Compound; Space group; Functional; Result
tetragonal Pt₂MgGa; P4/mmm; r2SCAN; V/N 15.1 Å3/atom
Cd6HfO8; Fm-3m; GW (G0W0@r2SCAN); calculated minimum vertical band gap 1.285 eV